DFT results

Calculations on interstitial H in amorphous InGaZnO4 (cooling rate of 270 × 10¹² K/s) (sample average) with r²SCAN + transition-state theory (remark: a learned potential made the glass; the activation energy is too high, to judge by measurements) yield an activation energy of the defect's diffusivity (charge +1, 100 to 400 °C) of 1.27 eV.